Simulation summary

formula; space group; functional; remark; magnetic moment per atom [Bohr magnetons per atom]
NiCuAl3; P3m1; PBEsol; -; 0.00
Hf3TaN; Pm-3m; r2SCAN; -; 0.00
L21 Ni2TaAl; -; r2SCAN; -; 0.00
ZrTa2GaC2; P6_3/mmc; r2SCAN; -; 0.00
Ta2Si; P63/mmc; r2SCAN; -; 0.00
rocksalt indium(III) arsenide; -; r2SCAN; -; 0.00
MgInIO6; P321; r²SCAN+rVV10; -; 0.00
Mg2Zr2N; P-3m1; vdW-DF-cx; -; 0.00
Zn4In2O7; P6_3/mmc; r2SCAN; -; 0.00
InZrTe; P4/nmm; r2SCAN; -; 0.00
Fe5Co4B2; I4_1/amd; r2SCAN; the magnetic order is undecided; 1.86
HoPtBe; Pnma; r2SCAN; 4f moments left out; 0.00
Tl2SrO4; Pnma; r2SCAN; -; 0.00
Tl2Cu2ZrTiTe6; C2/m; r2SCAN; the magnetic order is undecided; 0.00
Th3GeO4; R-3m; r2SCAN; -; 0.00
Lu6CuSn2; P-62m; r²SCAN+rVV10; -; 0.43
Hf4Ta2AlC5; P-3m1; r2SCAN; -; 0.00
Ca2HfSnO6; P2_1/c; r2SCAN; -; 0.00
Al2Si8C9O; P21; r²SCAN+rVV10; -; 0.00
Y2Hf2Cu2O; I4/mmm; r2SCAN; -; 0.00
La3Ti4O12; Im-3; r2SCAN; -; 0.00
CsK3Ge9; I4mm; r²SCANh; -; 0.00
BeZnGa4SnGeP8; P-42_1m; r2SCAN; -; 0.00
NiZnAl2; Pnma; r2SCAN; -; 0.00
Na2FeAlO4; Pc; r²SCAN+U; -; 0.00
ErIr3B2; P6/mmm; r2SCAN; 4f moments left out; 0.00
Pd2HfIn; Fm-3m; r2SCAN; -; 0.00
SrTaN2; R-3m; r2SCAN; -; 0.00
diamond-cubic Ge; Fd-3m; r2SCAN; -; 0.00
KLaO2; P6_3/mmc; r2SCAN; -; 0.00
YHfN2F; P-3m1; r2SCAN; -; 0.00
AlB2-type zirconium diboride; -; r2SCAN; -; 0.00